Computed values

According to transition-state theory on rev-vdW-DF2//r2SCAN+rVV10 (no better than guessing on published processes), the initial uptake of (2,4-dimethylpentadienyl)(ethylcyclopentadienyl)ruthenium after the inhibitor aniline (100 Pa; a layer with a one-molecule gap in each cell wherever it stays) on bare Ru(0001) as against amorphous SiO2 with 4.1 × 10¹⁴ OH/cm² (precursor at 10 Pa) (remark: this method missed its lab check on sticking probabilities; first steps on ideal surfaces, not a film's selectivity; one patch of a glass that a learned potential made; the slab has a lower form; this approach missed its lab check on selectivity; uptake on Ru(0001) may be too high; uptake on SiO2 is rough) has a log10(R_Ru(0001)/R_SiO2) for uptake at 250 °C of 8.1 and a log10(R_Ru(0001)/R_SiO2) for uptake at 350 °C of 6.6.